{"compound": "Mo2Ga4Al3", "space_group": "C2/m, No. 12", "method": "r2SCAN", "colour CIELAB (L*)": 76, "colour CIELAB (a*)": -1, "colour CIELAB (b*)": -1, "colour CIELAB (C*)": 2}
{"compound": "SrAcPd2", "space_group": "Amm2, No. 38", "method": "r2SCAN", "colour CIELAB (L*)": 72, "colour CIELAB (a*)": 2, "colour CIELAB (b*)": -1, "colour CIELAB (C*)": 2}
{"compound": "platinum monogermanide (PtGe)", "space_group": "C2/m, No. 12", "method": "r2SCAN", "colour CIELAB (L*)": 79, "colour CIELAB (a*)": 2, "colour CIELAB (b*)": 2, "colour CIELAB (C*)": 3}
{"compound": "Y8CO4N3", "space_group": "R-3m", "method": "r2SCAN", "colour CIELAB (L*)": 47, "colour CIELAB (a*)": 54, "colour CIELAB (b*)": 12, "colour CIELAB (C*)": 55}
{"compound": "Ti2PdN", "space_group": "P63/mmc, No. 194", "method": "r2SCAN", "colour CIELAB (L*)": 76, "colour CIELAB (a*)": 9, "colour CIELAB (b*)": 0.00, "colour CIELAB (C*)": 9}
{"compound": "CaScPt2Zn", "space_group": "I-4m2", "method": "r2SCAN", "colour CIELAB (L*)": 70, "colour CIELAB (a*)": -2, "colour CIELAB (b*)": -1, "colour CIELAB (C*)": 2}
{"compound": "NiRu3P8", "space_group": "P2/m, No. 10", "method": "r2SCAN", "colour CIELAB (L*)": 72, "colour CIELAB (a*)": -1, "colour CIELAB (b*)": -2, "colour CIELAB (C*)": 3}
{"compound": "Ir3Zn2Si", "space_group": "Cmmm, No. 65", "method": "r2SCAN", "colour CIELAB (L*)": 73, "colour CIELAB (a*)": 1, "colour CIELAB (b*)": 0.00, "colour CIELAB (C*)": 1}
{"compound": "LaPd2Au2Zn", "space_group": "Cmmm, No. 65", "method": "r2SCAN", "colour CIELAB (L*)": 78, "colour CIELAB (a*)": 0.00, "colour CIELAB (b*)": 3, "colour CIELAB (C*)": 3}
{"compound": "CaRhPd2Ga4", "space_group": "R-3m, No. 166", "method": "r2SCAN", "colour CIELAB (L*)": 78, "colour CIELAB (a*)": -3, "colour CIELAB (b*)": 14, "colour CIELAB (C*)": 14}
{"compound": "HfZr2Bi3", "space_group": "Cmcm, No. 63", "method": "r²SCAN+rVV10", "colour CIELAB (L*)": 76, "colour CIELAB (a*)": -1, "colour CIELAB (b*)": 4, "colour CIELAB (C*)": 4}
{"compound": "Ca2Mg3Pd", "space_group": "R-3m, No. 166", "method": "r2SCAN", "colour CIELAB (L*)": 90, "colour CIELAB (a*)": -4, "colour CIELAB (b*)": 14, "colour CIELAB (C*)": 14}
{"compound": "WPt5", "space_group": "P-62m, No. 189", "method": "r2SCAN", "colour CIELAB (L*)": 83, "colour CIELAB (a*)": 0.00, "colour CIELAB (b*)": 1, "colour CIELAB (C*)": 1}
{"compound": "Y4Au3Zn", "space_group": "Pmm2, No. 25", "method": "r2SCAN", "colour CIELAB (L*)": 82, "colour CIELAB (a*)": -3, "colour CIELAB (b*)": 13, "colour CIELAB (C*)": 13}
{"compound": "Sc2RuSn2", "space_group": "C2/m, No. 12", "method": "r2SCAN", "colour CIELAB (L*)": 77, "colour CIELAB (a*)": 0.00, "colour CIELAB (b*)": 5, "colour CIELAB (C*)": 5}
{"compound": "Ba3NiC4", "space_group": "C2/m", "method": "r2SCAN", "colour CIELAB (L*)": 64, "colour CIELAB (a*)": -9, "colour CIELAB (b*)": 10, "colour CIELAB (C*)": 13}
{"compound": "ZrRhIn5", "space_group": "P4/mmm", "method": "r2SCAN", "colour CIELAB (L*)": 77, "colour CIELAB (a*)": 1, "colour CIELAB (b*)": 0.00, "colour CIELAB (C*)": 1}
{"compound": "Hf2ZrTi3N6", "space_group": "C2/m", "method": "r2SCAN", "colour CIELAB (L*)": 90, "colour CIELAB (a*)": -3, "colour CIELAB (b*)": 28, "colour CIELAB (C*)": 28}
{"compound": "BaGaSi", "space_group": "P63/mmc, No. 194", "method": "r2SCAN", "colour CIELAB (L*)": 70, "colour CIELAB (a*)": -5, "colour CIELAB (b*)": 6, "colour CIELAB (C*)": 7}
{"compound": "Ba2TiNbO6", "space_group": "Fm-3m, No. 225", "method": "r²SCAN+U", "colour CIELAB (L*)": 33, "colour CIELAB (a*)": -4, "colour CIELAB (b*)": -14, "colour CIELAB (C*)": 14}
{"compound": "Pt7AuBi2Sb2", "space_group": "I4/mmm, No. 139", "method": "r2SCAN", "colour CIELAB (L*)": 84, "colour CIELAB (a*)": 2, "colour CIELAB (b*)": 7, "colour CIELAB (C*)": 7}
{"compound": "CaMgPt2", "space_group": "Pmmm, No. 47", "method": "r2SCAN", "colour CIELAB (L*)": 86, "colour CIELAB (a*)": 0.00, "colour CIELAB (b*)": 6, "colour CIELAB (C*)": 6}
{"compound": "Y3ScSe4", "space_group": "Cmmm, No. 65", "method": "r2SCAN", "colour CIELAB (L*)": 78, "colour CIELAB (a*)": 4, "colour CIELAB (b*)": 49, "colour CIELAB (C*)": 49}
{"compound": "ScRh4CuGa2", "space_group": "P4/mmm, No. 123", "method": "r2SCAN", "colour CIELAB (L*)": 77, "colour CIELAB (a*)": -4, "colour CIELAB (b*)": 0.00, "colour CIELAB (C*)": 4}
{"compound": "Fe2Co", "space_group": "P4/mmm, No. 123", "method": "r2SCAN", "colour CIELAB (L*)": 78, "colour CIELAB (a*)": 0.00, "colour CIELAB (b*)": 1, "colour CIELAB (C*)": 1}
{"compound": "YZrRuIr", "space_group": "F-43m, No. 216", "method": "r2SCAN", "colour CIELAB (L*)": 74, "colour CIELAB (a*)": 3, "colour CIELAB (b*)": 8, "colour CIELAB (C*)": 9}
{"compound": "Heusler MgPd2In", "method": "r2SCAN", "colour CIELAB (L*)": 82, "colour CIELAB (a*)": 6, "colour CIELAB (b*)": 29, "colour CIELAB (C*)": 29}
{"compound": "ScAu4In", "space_group": "Cmmm, No. 65", "method": "r2SCAN", "colour CIELAB (L*)": 79, "colour CIELAB (a*)": -1, "colour CIELAB (b*)": -1, "colour CIELAB (C*)": 2}
{"compound": "CaPt4B", "space_group": "P6/mmm, No. 191", "method": "r2SCAN", "colour CIELAB (L*)": 80, "colour CIELAB (a*)": 1, "colour CIELAB (b*)": 6, "colour CIELAB (C*)": 6}
{"compound": "Ca3Cd2In", "space_group": "Cmmm, No. 65", "method": "r2SCAN", "colour CIELAB (L*)": 78, "colour CIELAB (a*)": -2, "colour CIELAB (b*)": -3, "colour CIELAB (C*)": 4}
{"compound": "Sr2NiZn6Ga", "space_group": "R-3m, No. 166", "method": "r2SCAN", "colour CIELAB (L*)": 80, "colour CIELAB (a*)": -1, "colour CIELAB (b*)": 0.00, "colour CIELAB (C*)": 1}
{"compound": "La2PtAl6Ge4", "space_group": "R-3m, No. 166", "method": "r2SCAN", "colour CIELAB (L*)": 74, "colour CIELAB (a*)": 5, "colour CIELAB (b*)": 2, "colour CIELAB (C*)": 5}